Q: What does r²SCAN+rVV10 give for triclinic ZnInGaTeSe3 (P1)?
A: The highest phonon frequency is 256 cm-1, the highest longitudinal phonon frequency at gamma is 256 cm-1, the mean phonon frequency is 142 cm-1, the Debye temperature of the mean phonon frequency is 273 K, the widest phonon gap is 0 cm-1 and the zero point energy is 26.5 meV/atom.

Q: What does r²SCAN + SOC give for free holes in orthorhombic Li3IrH6 (Pnma) (remark: The holes are so heavy that they may hop rather than move in bands, which the calculation assumes)?
A: The highest power factor over relaxation time (300 K) is 5.0 ×10¹⁰ W/(m K² s), the highest power factor over relaxation time (600 K) is 4.8 ×10¹⁰ W/(m K² s) and the highest power factor over relaxation time (900 K) is 4.6 ×10¹⁰ W/(m K² s).

Task: estimate the r2SCAN result for orthorhombic La2TeO6 (P212121).
Answer: electronic permittivity 3.85, ionic permittivity 10.5, refractive index 1.96, birefringence 0.020, reflectance below the gap 0.105 and electronic polarisability 15.8 Å³ per formula unit

Q: What does r2SCAN give for trigonal Ag3Mg2SbO6 (P3112) (remark: signs depend on the cell's orientation)?
A: The electrons' part of the Pockels coefficient (r22) is 0.00 pm/V and the electrons' part of the Pockels coefficient (r41) is 0.00 pm/V.

Q: What does HSE06 + SOC give for electrons in TaRuP (Pnma)?
A: The Seebeck coefficient at 600 K (doping 1e+18 per cm³) is -4 μV/K, the Seebeck coefficient at 600 K (doping 1e+19 per cm³) is -4 μV/K, the Seebeck coefficient at 600 K (doping 1e+20 per cm³) is -4 μV/K and the Seebeck coefficient at 600 K (doping 1e+21 per cm³) is -6 μV/K.

Task: estimate the HSE06 + SOC result for electrons as charge carriers in triclinic C10H12CdN4O4 (P-1).
Answer: Seebeck coefficient at 300 K (doping 1e+18 per cm³) -644 μV/K, Seebeck coefficient at 300 K (doping 1e+19 per cm³) -446 μV/K, Seebeck coefficient at 300 K (doping 1e+20 per cm³) -251 μV/K and Seebeck coefficient at 300 K (doping 1e+21 per cm³) -74 μV/K

Q: What does r²SCAN+rVV10 and r²SCAN give for In4Se3S (P63mc)?
A: The largest shear thickness coupling k2 is 0.0 %, the largest clamped film e31f is 0.01 C/m² and the largest harvesting figure is 0 GPa.

Task: estimate the r2SCAN result for tetragonal Y2WO6 (P42/mnm) (at a temperature of 300 K).
Answer: lattice thermal conductivity 7.2 W/(m K), isotopically pure lattice thermal conductivity 7.3 W/(m K), lattice thermal conductivity in 100 nm grains 5.2 W/(m K), lattice thermal diffusivity 3.0 mm²/s, isochoric heat capacity 2.38 MJ/(m³ K) and heat capacity weighted anharmonic linewidth percent of frequency 2.7

Q: What does HSE06 + SOC give for free holes in monoclinic MgSeO3·2H2O (P21/c) (remark: The holes are so heavy that they may hop rather than move in bands, which the calculation assumes)?
A: The highest power factor over relaxation time (300 K) is 6.2 ×10¹⁰ W/(m K² s), the highest power factor over relaxation time (600 K) is 8.3 ×10¹⁰ W/(m K² s) and the highest power factor over relaxation time (900 K) is 7.5 ×10¹⁰ W/(m K² s).

Task: estimate the r2SCAN result for rhombohedral CaLaAsS (R3m).
Answer: powder d 21.5 pm/V, largest d with pump and harmonic polarised alike 33.6 pm/V and Miller ratio 0.061 pm/V

Task: estimate the r2SCAN result for Cs2LiY(BH4)6 (Fm-3).
Answer: isochoric specific heat at 298 K 0.805 J/(g K)

Task: estimate the r2SCAN result for orthorhombic SrBiO2I (Cmcm) (at a temperature of 300 K).
Answer: median speed (heat carriers along the worst direction) 1.2 km/s and median lifetime (heat carriers along the worst direction) 23 ps